- Pd3Si-terminated Fe2P-type Pd2Si(0001) / 7.4 O atoms per nm² / Pd3Si2-terminated Fe2P-type Pd2Si(0001) junction, stack given from the bottom upwards, close-packed rows parallel, two leads in alignment: r2SCAN + Landauer transport (remark: this method missed its lab check on sharp joins of pure metals; an idealized interface; may not be converged; a lower structure may exist) AR 3.74 fΩ m², mean electron reflectance 64.0 %, Landauer G/A 0.1711 ×10¹⁵ S/m²
- W2N (fcc metal with ordered N in half of its octahedral holes)(001) / hcp Ru(0001) junction, bottom-up sequence, lattice matching 5:15 (surface cells), largest strain 1.8%, in-plane rotation of close-packed rows 4° per successive crystal: LAK + Landauer transport (remark: the same calculation in r2SCAN missed its lab check on sharp joins of pure metals; an idealized interface; may not be converged) AR 1.81 fΩ m², average interface reflection coefficient for electrons coming from the W2N below 49.2 %, mean electron reflection probability for incidence from the upper Ru 79.2 %, Landauer G/A 0.3550 ×10¹⁵ S/m²